r2SCAN+rVV10 run on C6H4BrNO3 (space group P21/c), under an applied pressure of 1 GPa (remark: doubtful) finished: CBM effective mass = 1.92 m_0
PBEsol+D3 run on Mg2 N4 Si1 Sn1 (space group I-4) finished: ΔEf = -1.04 eV/atom
HLE17 run on Bi1 F6 Tl1 (space group Fm-3m), +2.4% strain along [001], no Poisson relaxation (remark: doubtful) finished: harmonic average of the effective mass of holes over crystal directions = 0.936 m_0
r2SCAN run on Ca1 Ga2 Se2 Te2 (space group Cccm), (001)-plane biaxial strain: +3.6% finished: cell volume per atom = 30.5 A^3/atom